DFT results

Compound & Case & Theory & Remark & Result \\
\hline
4H-silicon carbide & B-B pair (B$_{\mathrm{C}}$–B$_{\mathrm{C}}$), in its lowest form at each charge & DFT-r2SCAN & not checked against measurements & lowest principal value of the elastic dipole (positive if it expands the crystal) (charge +1, Fermi level at the valence band top) 0.1 eV; middle principal value of the elastic dipole (positive if it expands the crystal) (charge +1, Fermi level at the valence band top) 16.6 eV; highest principal value of the elastic dipole (positive if it expands the crystal) (charge +1, Fermi level at the valence band top) 21.3 eV \\
m-hafnia & In substituting for Hf, in its lowest form at each charge & DFT-r2SCAN & not checked against measurements & lowest principal value of the elastic dipole (positive if it expands the crystal) (charge -1, Fermi level at the valence band top) 3.3 eV; middle principal value of the elastic dipole (positive if it expands the crystal) (charge -1, Fermi level at the valence band top) 3.4 eV; highest principal value of the elastic dipole (positive if it expands the crystal) (charge -1, Fermi level at the valence band top) 7.8 eV \\